1. bare Cu(111) versus amorphous Si2N2O with 1.7 NH2, 3.4 OH and 3.4 NH per nm², initial uptake of methoxo(methyl)bis(methylcyclopentadienyl)hafnium with no inhibitor, precursor at 10 Pa: transition-state theory on rev-vdW-DF2//r2SCAN+rVV10 (no better than guessing on published processes) (remark: this method missed its lab check on sticking probabilities; first steps on ideal surfaces, not a film's selectivity; one patch of a glass that a learned potential made; the limits are for a further step that takes 1 s or no time; the slab has a lower form; this approach missed its lab check on selectivity; uptake on Cu(111) may be too high) lower limit of log_10[R$_{uptake}$(Cu(111))/R$_{uptake}$(Si$_2$N$_2$O)] at 150 °C -7.7, lower limit of log_10[R$_{uptake}$(Cu(111))/R$_{uptake}$(Si$_2$N$_2$O)] at 250 °C -6.1, lower limit of log_10[R$_{uptake}$(Cu(111))/R$_{uptake}$(Si$_2$N$_2$O)] at 350 °C -5.0, upper end of the range of log10(rate on Cu(111) / rate on Si$_2$N$_2$O) for uptake at 150 °C 0.6, upper end of the range of log10(rate on Cu(111) / rate on Si$_2$N$_2$O) for uptake at 250 °C 0.6, upper end of the range of log10(rate on Cu(111) / rate on Si$_2$N$_2$O) for uptake at 350 °C 0.6